B2 MgSc in Pm-3m (-1.6% uniaxial strain along [110]) was studied in MS2, where its density of states within about 0.2 eV of the Fermi level equals 1.053 states/eV per atom and its mean Fermi velocity equals 3.602 10⁵ m/s.